First-principles data

[PET-OMat-S+D3(BJ) (machine-learned potential)] CSe2 (P4_2/mnm): V/N = 29.9 Å^3/atom
[HSE06] LiICl2 (P63/mmc), at 1 GPa: a = 3.992 angstrom, lattice constant c = 15.17 angstrom, density = 3.249 g/cc, mean nearest-neighbor separation = 2.562 angstrom, shortest Li nearest-neighbour distance = 2.622 angstrom, longest center-to-vertex distance in the Li coordination polyhedron = 2.622 angstrom